DFT results

compound	space group	case	method	remark	result
L21 PrAu₂In	-	-	MS0	-	density of states within about 0.2 eV of the Fermi energy 1.985 states/eV per atom; mean Fermi velocity ⟨vF⟩ 1.859 10⁵ m/s; spin polarisation of the electronic states near the Fermi level 74.80 %; highest spin magnetic moment among all atomic sites 2.003 μ_B
orthorhombic MnPt₂Zn₈	Immm	(010) slab, 7.0 Å film	r²SCAN+rVV10	not the ground state	density of states within about 0.2 eV of the Fermi energy 0.338 states/eV per atom; spin polarisation of the electronic states near the Fermi level -6.29 %; highest spin magnetic moment among all atomic sites 4.086 μ_B
tetragonal AuAg₂In	I4/mmm	(100) slab, 6.1 Å film	hybrid DFT (HSE06)	-	density of states within about 0.2 eV of the Fermi energy 0.272 states/eV per atom
tetragonal BaZrIr	P4/nmm	(100) slab, 14.0 Å film	DFT (PBEsol)	-	density of states within about 0.2 eV of the Fermi energy 1.085 states/eV per atom
CoFe2Se4	C2/m	(010) surface, 6.9 Å film	DFT (PBEsol)	-	density of states within about 0.2 eV of the Fermi energy 0.740 states/eV per atom; spin polarisation of the electronic states near the Fermi level -14.22 %; highest spin magnetic moment among all atomic sites 1.677 μ_B
Pd5NiGeSi2	Amm2	-	DFT (r2SCAN)	-	density of states within about 0.2 eV of the Fermi energy 0.209 states/eV per atom
tetragonal Nb₃Ru₄Al	P4/mmm	(110) slab, 4.3 Å film	DFT (r2SCAN)	-	density of states within about 0.2 eV of the Fermi energy 0.799 states/eV per atom
PtAg2Cu3	Pmmm	(110) surface, 6.6 Å film	rMS-RPBEl	-	density of states within about 0.2 eV of the Fermi energy 0.347 states/eV per atom
tetragonal ScAu₄	I4/m	(001) slab, 6.0 Å film	DFT (PBEsol)	doubtful	density of states within about 0.2 eV of the Fermi energy 0.387 states/eV per atom
RuPd2NiGe2	P42/nmc	(100) surface, 3.7 Å film	hybrid DFT (HSE06)	-	density of states within about 0.2 eV of the Fermi energy 0.395 states/eV per atom; spin polarisation of the electronic states near the Fermi level -18.26 %; highest spin magnetic moment among all atomic sites 0.901 μ_B
hexagonal Ca₃Pd₂In₃Ge	P6̄2m	(101̄0) slab, 13.1 Å film	vdW-DF-cx	-	density of states within about 0.2 eV of the Fermi energy 0.388 states/eV per atom
Mg4Y5Zn	P4/mmm	-	HSE12	-	density of states within about 0.2 eV of the Fermi energy 0.718 states/eV per atom
tetragonal Zr₄PtSi	P4/mcc	(101) slab, 6.2 Å film	DFT (r2SCAN)	-	density of states within about 0.2 eV of the Fermi energy 1.044 states/eV per atom
Hf₂Co₃Ge	-	(101̄0) thin film, about 9 Å thick (on the ordered crystal's own axes)	DFT (PBEsol)	-	density of states within about 0.2 eV of the Fermi energy 1.020 states/eV per atom
LaCuAlSi2	I-4m2	(100) surface, 8.1 Å film	r²SCAN+SOC	doubtful	density of states within about 0.2 eV of the Fermi energy 0.305 states/eV per atom
tetragonal CoNi₂Zn	P4/mmm	-	DFT (PBEsol)	-	density of states within about 0.2 eV of the Fermi energy 0.878 states/eV per atom; mean Fermi velocity ⟨vF⟩ 3.008 10⁵ m/s; spin polarisation of the electronic states near the Fermi level -57.38 %; highest spin magnetic moment among all atomic sites 1.682 μ_B
tetragonal Fe₅AlSi₄	P4/mmm	(101) slab, 5.4 Å film	DFT (r2SCAN)	-	density of states within about 0.2 eV of the Fermi energy 0.389 states/eV per atom; spin polarisation of the electronic states near the Fermi level -28.98 %; highest spin magnetic moment among all atomic sites 2.774 μ_B
orthorhombic Ca₃Mg₂In₃	Immm	(100) slab, 11.7 Å film	DFT (r2SCAN)	-	density of states within about 0.2 eV of the Fermi energy 0.576 states/eV per atom
VRh₅	-	(010) thin film, about 11 Å thick, with Pd for the outermost Rh	DFT (PBEsol)	-	density of states within about 0.2 eV of the Fermi energy 1.056 states/eV per atom
tetragonal MoCuAl₄	P4/mmm	(101) slab, 6.7 Å film	HISS	doubtful: the cells may differ in a second way, such as a distortion that only some of them made, so their differences needn't come from the stated change	density of states within about 0.2 eV of the Fermi energy 0.449 states/eV per atom
tetragonal VCo₃Ni₄	I4/mmm	(100) slab, 3.4 Å film	DFT (PBEsol)	-	density of states within about 0.2 eV of the Fermi energy 1.338 states/eV per atom; spin polarisation of the electronic states near the Fermi level -54.86 %; highest spin magnetic moment among all atomic sites 1.838 μ_B
monoclinic Y₂PtGa₂	C2/m	(010) slab, 4.3 Å film	DFT (r2SCAN)	-	density of states within about 0.2 eV of the Fermi energy 0.854 states/eV per atom
orthorhombic V₅Sn	Cmmm	(100) slab, 6.5 Å film	v2-sregTM	-	density of states within about 0.2 eV of the Fermi energy 1.285 states/eV per atom
monoclinic Zr₆MoAg	C2/m	(100) slab, 7.0 Å film	hybrid DFT (HSE06)	-	density of states within about 0.2 eV of the Fermi energy 0.751 states/eV per atom
cubic ErTl	Pm3̄m	(110) slab, 10.6 Å film	DFT (r2SCAN)	doubtful: the cells may be in different spin or electronic states, so their differences needn't come from the stated change	density of states within about 0.2 eV of the Fermi energy 1.886 states/eV per atom; spin polarisation of the electronic states near the Fermi level -66.60 %; highest spin magnetic moment among all atomic sites 2.709 μ_B
In₅Ge	-	(010) thin film, about 8 Å thick, with Al for the outermost In	DFT (PBEsol)	-	density of states within about 0.2 eV of the Fermi energy 0.496 states/eV per atom
tetragonal HfPdCu	I4mm	(100) slab, 8.4 Å film	DFT (r2SCAN)	-	density of states within about 0.2 eV of the Fermi energy 0.683 states/eV per atom
hexagonal RhNi₃	P6₃/mmc	-	DFT (r2SCAN)	-	density of states within about 0.2 eV of the Fermi energy 1.356 states/eV per atom; spin polarisation of the electronic states near the Fermi level -77.27 %; highest spin magnetic moment among all atomic sites 0.920 μ_B
monoclinic Ca₂Cu₂Ga	C2/c	(010) slab, 8.3 Å film	HSEsol	-	density of states within about 0.2 eV of the Fermi energy 0.469 states/eV per atom
trigonal YScSb₂	P3̄m1	(112̄0) slab, 12.6 Å film	HSEsol	-	density of states within about 0.2 eV of the Fermi energy 0.092 states/eV per atom
WMoGe₄	-	(110) thin film, about 9 Å thick	DFT (PBEsol)	-	density of states within about 0.2 eV of the Fermi energy 0.631 states/eV per atom
BiTeS2O	P4/nmm	(101) surface, 11.3 Å film	r²SCAN-L	doubtful	density of states within about 0.2 eV of the Fermi energy 0.231 states/eV per atom